clean Si(001)-2×1, gain peak (mostly the Ge-H stretch of GeH bonded to Ge and two Si) in the infrared difference spectrum (after less before, reacting groups only, field normal to the surface, 20 cm-1 line width) of the step PH3(g) → PH2* + H* (at the two atoms of one dimer (bare Ge and bare Ge)), 2.4 nm² cell by r²SCAN+rVV10 (remark: not checked against measurements; this method's intensities are noisy on Si and Ge, and weak ones by twofold or more; the product may have lower forms) → IR intensity gain per cell, expressed as a single line of equal peak height 19 km/mol
bare (0001)-oriented Ru, gain peak (mostly the O-H stretch of OH bonded to three Ru) in the infrared difference spectrum (after less before, reacting groups only, field normal to the surface, 20 cm-1 line width) of the step H2O → OH* + H* (H2O dissociates at a bond to H), in-plane cell area of 1.0 nm² by r²SCAN+rVV10 (remark: not checked against measurements; the product may have lower forms) → IR intensity gain per cell, expressed as a single line of equal peak height 44 km/mol